## Sr4Bi6Se13 (P21/m)
r2SCAN+rVV10 results
magnetic moment per atom: 0.0 μ_B/atom

## Sr2IrGa3 (P-6m2)
r²SCAN results
magnetic moment per atom: 0.0 μ_B/atom

## Ni3Sb (I4/mmm)
r²SCAN results
magnetic moment per atom: 0.0 μ_B/atom

## FeThO3 (Pnma)
r2SCAN+U results
magnetic moment per atom: 0.0 μ_B/atom

## Li2TiN2 (P-3m1)
r²SCAN results
magnetic moment per atom: 0.0 μ_B/atom

## ThCr2Si2-type NdCo2Si2
r²SCAN results
remark: 4f moments left out
magnetic moment per atom: 0.0 μ_B/atom

## Ga5AlSb5As (Pmm2)
r2SCAN+rVV10 results
magnetic moment per atom: 0.0 μ_B/atom

## Ti3Mo3Te2Se5S5 (Cm)
r²SCAN results
magnetic moment per atom: 0.0 μ_B/atom

## Ba3Pb2O3 (Cmcm)
r2SCAN+rVV10 results
magnetic moment per atom: 0.0 μ_B/atom

## Ca3Mg21Ti4O32 (Cmmm)
HSE results
magnetic moment per atom: 0.0 μ_B/atom

## Lu2ZrN3 (P63/mmc)
r²SCAN results
magnetic moment per atom: 0.0 μ_B/atom

## β-Gd2Mo3O12 (P-421m)
r²SCAN results
remark: the magnetic order is undecided
magnetic moment per atom: 0.0 μ_B/atom

## Sr11Mg24Sb24 (R-3)
r²SCAN results
magnetic moment per atom: 0.0 μ_B/atom

## Ni12GaTe20Cl3 (P-3m1)
r2SCAN+rVV10 results
magnetic moment per atom: 0.0 μ_B/atom

## CaMg7O8 (Fmmm)
HSE results
magnetic moment per atom: 0.0 μ_B/atom

## Fe9GaGe2 (P4/mmm)
r²SCAN results
magnetic moment per atom: 1.9 μ_B/atom